Computed values

Sr4SbBr5 (Immm) by r2SCAN+rVV10 -> average QTAIM atomic volume of Sr 20.5 Å³, average QTAIM atomic volume of Sb 53.5 Å³, average QTAIM atomic volume of Br 42.5 Å³
Sr2Mg6Zn (C2/m) by r²SCAN -> Zn 3d PDOS per atom integrated over occupied states 10, centroid of the occupied Zn 3d PDOS (EF = 0) -7.09 eV
Tb4FeGa6Ge6 (Im-3m) by r²SCAN -> minimum Fe–Ge interatomic distance 2.51 Å, minimum Ga–Ge interatomic distance 2.80 Å, minimum Tb–Ga interatomic distance 3.04 Å
AgV2S4 (P3m1) by r2SCAN+rVV10 -> Vzz(Ag) -11.0 ×10²¹ V/m², EFG asymmetry (Ag) 0.17
Cs2Sc2UTe6 (C2/m) by r2SCAN+rVV10 -> net magnetization 0.00 μB/atom
K3Fe5F15 (Pbam) by r2SCAN+U -> net magnetization 0.01 μB/atom
K2Cd3Ge2S8 (C2) by r2SCAN with spin–orbit coupling -> valence-band spin-splitting energy 0.00 meV, linear-in-k valence-band spin-splitting parameter 0.07 eV Å, conduction-band spin splitting 0.00 meV
HoBi2O4Br (P4/mmm) by r²SCAN -> conduction-band density-of-states effective mass 0.28 m₀, effective density of states in the conduction band at room temperature 3.7e+18 per cm³, E_CB2 − E_CB1 2.05 eV, effective mass (holes) 0.98 m₀, valence-band density-of-states effective mass 1.9 m₀, valence-band effective DOS at room temperature 6.5e+19 per cm³